DFT results

[r2SCAN+rVV10] TlAgCdSe2 (space group Pmc21): bulk modulus = 36 GPa
[PBEsol against the same mixture] Ta7Ni7B2P5 (space group Amm2), compare: mixture: energy in PBEsol above the mixture of its competing phases = 23 meV per atom
[vdW-DF3-opt2] HgSiTe3 (space group C2/m): magnetic moment = 0.00 μB per atom
[r2SCAN] Yb2AsI (space group P63/mmc): formation energy = -1.57 eV per atom
[r2SCAN+rVV10] BaUO3Br (space group I4mm) (remark: the magnetic order is undecided): largest atomic moment = 0.79 μB, magnetisation = 0.09 T, lead of parallel spins over the best other order = 0.0 meV per magnetic atom
[r2SCAN+rVV10] Ca2FeO3Br (space group P4/nmm): density = 4.09 g/cm³, energy above competing phases = -9 meV/atom, cohesive energy = 5.33 eV/atom
[HSE06+D3] Cs2Hg3Ge2 (space group I213): calculated band gap = 0.59 eV
[PBEsol+DMFT at 600 K] Be2MnO3 (space group Cmc21), double counting: following, kelvin: 600: magnetic ions' share of the states at the poorer edge of the gap by DMFT, taken as 0 if there is no gap or a wide band sets it = 0.0 %
[r2SCAN+rVV10] K2Ag2SiTe4 (space group Ibam): volume = 31.4 Å³ per atom
[r2SCAN] WOsB3 (space group P63mc): volume = 9.9 Å³ per atom
[r2SCAN+U+rVV10] CsFeCl4 (space group Ama2): formation energy = -1.54 eV per atom
[PBE] Sc3Ti2Ga3 (space group P63/mcm): density = 4.78 g/cm³, energy above competing phases = 30 meV/atom, cohesive energy = 4.33 eV/atom, states at Fermi level = 1.23 per eV per atom